DFT results

OH-terminated m-HfO2(001) (7.6 bridging OH nm⁻²), O atom (bonded to 2 H, and to Hf of the surface; donating 2 H bonds to O) of intact adsorbed H2O, surface coverage 0.95 nm⁻² by r2SCAN+rVV10 => shortest O–H bond length 0.97 Å, largest bonded O–H distance 0.98 Å, length of the O-Hf bond to the substrate 2.34 Å, shortest donated H···O hydrogen-bond length 2.16 Å, vertical offset Δz from the highest non-H atom of the pre-adsorption surface 0.9 Å
hydroxyl-covered α-Al2O3(0001) bearing 5.1 bridging and 5.1 terminal OH per nm², surface O atom (bonded to 2 H and Al; donating an H bond to O; 0.3 Å below the adsorbate-free surface's top heavy atom) beside intact adsorbed EtOH, surface coverage 0.73 nm⁻² by r2SCAN+rVV10 (remark: a bond of the surface opens) => shortest O–H bond length 0.97 Å, largest bonded O–H distance 1.02 Å, d_O-Al 1.93 Å, H···O distance as donor D in D–H···O 1.60 Å
hydroxylated hexagonal La2O3(0001) surface at a coverage of 10.0 OH nm⁻², surface O atom (bonded to 2 H and 2 La; donating an H bond to O; 0.1 Å above the adsorbate-free surface's top heavy atom) beside reacted SiMe3Cl (split into C3H9Si (on O) and Cl (on La)), surface coverage 0.83 nm⁻² by r2SCAN+rVV10 (remark: one of several forms of this termination; the surface is metastable, as it has a lower form; other products may be lower) => shortest O–H bond length 0.96 Å, largest bonded O–H distance 1.02 Å, shortest O–La bond length 2.80 Å, largest bonded O–La distance 3.09 Å, H···O distance as donor D in D–H···O 1.58 Å